DFT results

According to r2SCAN+rVV10, the 197Au Mössbauer spectrum of AuFrPo (space group Pmma, #51) has a quadrupole splitting ΔE_Q of Au of -4.34 mm/s, a principal EFG component V_zz at the Au site of -39.9 ×10²¹ V/m² and a gold electric field gradient (EFG) asymmetry parameter of 0.40.